DFT results

wurtzite AlN with Sr on 25% of the cation sites and Sn on 25% of the cation sites, stress-free, one quasi-random Al24Sr12Sn12N48 cell, lowest unconstrained path found for polarization reversal in 48 formula units by DFT (PBEsol) (remark: not checked against measurements) -> energy barrier to polarisation reversal, ΔEb 42.5 meV per formula unit
wurtzite-type ZnO with beryllium substituted on 25% of the cation sites, (0001)-oriented film at +2% epitaxial strain, biaxial, one Zn36Be12O48 special quasirandom structure, uniform switching through the hexagonal layered (h-BN-type) phase by DFT (PBEsol) (remark: not checked against measurements) -> energy barrier to polarisation reversal, ΔEb 181.6 meV per formula unit, end-point energy difference of the switching path (final minus initial) at fixed dopant arrangement -2.4 meV per formula unit, Ps along c (ΔP/2) 85.0 μC/cm2
w-AlN with 6.25% Si and 2.08% compensating vacancies on the cation sublattice, (0001) layer, +2% biaxial strain, one quasi-random Al44Si3N48 structure, lowest polarization-inversion path found with no constraint on the path, 48 formula units by r²SCAN+rVV10 (remark: not checked against measurements) -> energy barrier to polarisation reversal, ΔEb 65.4 meV per formula unit
polar orthorhombic (Pca21) Hf0.25Zr0.75O2 with Ca on 3.12% of the cation sites and compensating vacancies on 1.56% of the O sites, stress-free, one quasi-random Zr24Hf7CaO63 cell, lowest unconstrained path found for polarization reversal in 32 formula units by DFT (r2SCAN) (remark: not checked against measurements) -> energy barrier to polarisation reversal, ΔEb 33.9 meV per formula unit
polar orthorhombic (Pca21) Hf0.5Zr0.5O2 with Al on 6.25% of the cation sites and F on 3.12% of the anion sites, stress-free, one quasi-random Hf15Zr15Al2O62F2 cell, uniform polarization reversal through the tetragonal structure by DFT-LDA (remark: not checked against measurements; the tetragonal structure is distorted) -> energy barrier to polarisation reversal, ΔEb 56.1 meV per formula unit, end-point energy difference of the switching path (final minus initial) at fixed dopant arrangement 19.9 meV per formula unit, Ps along c (ΔP/2) 51.2 μC/cm2
polar Pca2₁ phase of HfO2 with 3.12 cat.% Ba and 6.25 cat.% Ta, cell relaxed to zero stress, single Hf29Ta2BaO64 SQS, lowest-energy polarization inversion path found with no imposed uniformity, 32 f.u. by r²SCAN+rVV10 (remark: not checked against measurements) -> energy barrier to polarisation reversal, ΔEb 51.1 meV per formula unit
wurtzite Zn0.67Mg0.33O with Be on 4.17% of the cation sites, stress-free, one quasi-random Zn30Mg16Be2O48 cell, uniform polarization reversal through the layered hexagonal structure by r²SCAN+rVV10 (remark: not checked against measurements) -> energy barrier to polarisation reversal, ΔEb 60.9 meV per formula unit, end-point energy difference of the switching path (final minus initial) at fixed dopant arrangement -1.1 meV per formula unit, Ps along c (ΔP/2) 83.5 μC/cm2
polar orthorhombic (Pca21) ZrO2 with N on 3.12% of the anion sites and compensating vacancies on 1.56% of the O sites, (111) film at +2% biaxial strain, Zr32O61N2 cell, uniform polarization reversal through the tetragonal structure by HSE06 on r²SCAN+rVV10 geometries (remark: not checked against measurements; probably an upper bound; the tetragonal structure is distorted) -> energy barrier to polarisation reversal, ΔEb 21.9 meV per formula unit
wurtzite-type AlN with strontium substituted on 8.33% and tin on 8.33% of the cation sites, cell relaxed to zero stress, single Al40Sr4Sn4N48 SQS, lowest-energy polarization inversion path found with no imposed uniformity, 48 f.u. by HSE06 on r²SCAN+rVV10 geometries (remark: not checked against measurements) -> energy barrier to polarisation reversal, ΔEb 68.1 meV per formula unit
polar Pca2₁ phase of ZrO2 with 6.25 cat.% Sc and 3.12 cat.% Mo, unstressed, one Zr29Sc2MoO64 SQS, uniform polarization inversion, SA-type oxygen displacement across the cation planes, Pbcm structure on the path by DFT-LDA (remark: not checked against measurements) -> energy barrier to polarisation reversal, ΔEb 128.0 meV per formula unit, end-point energy difference of the switching path (final minus initial) at fixed dopant arrangement 1.4 meV per formula unit, Ps along c (ΔP/2) 66.8 μC/cm2
wurtzite-type GaN with lithium substituted on 8.33% and hafnium on 16.7% of the cation sites, stress-free, single Ga36Hf8Li4N48 special quasirandom structure, collective polarization reversal through the hexagonal-BN-like intermediate by r²SCAN+rVV10 (remark: not checked against measurements) -> energy barrier to polarisation reversal, ΔEb 263.4 meV per formula unit, end-point energy difference of the switching path (final minus initial) at fixed dopant arrangement 2.6 meV per formula unit, Ps along c (ΔP/2) 123.7 μC/cm2
polar orthorhombic (Pca21) ZrO2 with Nd on 6.25% of the cation sites and compensating vacancies on 1.56% of the O sites, (111) film at +2% biaxial strain, one quasi-random Zr30Nd2O63 cell, lowest unconstrained path found for polarization reversal in 32 formula units by DFT (r2SCAN) (remark: not checked against measurements; the saddle is unconfirmed; its saddle is one of uniform reversal) -> energy barrier to polarisation reversal, ΔEb 23.5 meV per formula unit
polar orthorhombic Hf0.75Zr0.25O2 (space group 29) with cation-site Ca at 6.25% and compensating O vacancies on 3.12% of the O sublattice, zero stress, single Hf23Zr7Ca2O62 SQS cell, homogeneous polarization switching with polar and spacer layers interchanged by DFT-LDA (remark: not checked against measurements) -> energy barrier to polarisation reversal, ΔEb 60.7 meV per formula unit, end-point energy difference of the switching path (final minus initial) at fixed dopant arrangement 49.3 meV per formula unit, Ps along c (ΔP/2) 49.2 μC/cm2
wurtzite-type AlN with zinc substituted on 16.7% and silicon on 16.7% of the cation sites, (0001) layer, +1% biaxial strain, one quasi-random Al32Zn8Si8N48 structure, lowest polarization-inversion path found with no constraint on the path, 48 formula units by DFT (r2SCAN) (remark: not checked against measurements) -> energy barrier to polarisation reversal, ΔEb 87.9 meV per formula unit
polar Pca2₁ phase of ZrO2 with 6.25 cat.% Al and 6.25 cat.% Ta, Zr28Al2Ta2O64 SQS (one configuration), (001) film strained biaxially by -2%, collective polarization reversal with role reversal of polar and spacer layers by DFT-LDA (remark: not checked against measurements) -> energy barrier to polarisation reversal, ΔEb 38.4 meV per formula unit, end-point energy difference of the switching path (final minus initial) at fixed dopant arrangement 9.0 meV per formula unit, Ps along c (ΔP/2) 57.7 μC/cm2
polar Pca2₁ phase of ZrO2 with 6.25 cat.% La and 6.25 cat.% Ta, (001) layer, -2% biaxial strain, one quasi-random Zr28La2Ta2O64 structure, lowest polarization-inversion path found with no constraint on the path, 32 formula units by DFT (PBEsol) (remark: not checked against measurements) -> energy barrier to polarisation reversal, ΔEb 15.7 meV per formula unit